{"compound": "Sc6NiP2", "space_group": "P-62m", "method": "r²SCAN", "avg. Im ε_inter for λ from 800 to 2500 nm": 26}
{"compound": "GaHPo", "space_group": "Cm", "method": "r²SCAN", "r2SCAN band gap without spin-orbit coupling [eV]": 1.35}
{"compound": "RbEuI3", "space_group": "Cmcm, no. 63", "method": "r2SCAN+rVV10", "E_hull [meV per atom]": 0.0, "E_coh [eV atom⁻¹]": 3.34, "crystallographic density Dx [g/cm3]": 4.73, "E_form (SOC) [eV atom⁻¹]": -1.800}
{"compound": "Zr9O2N4", "space_group": "P-3c1", "method": "r²SCAN", "(ρλ)_max (worst transport axis) [×10⁻¹⁶ Ω m²]": 27.8}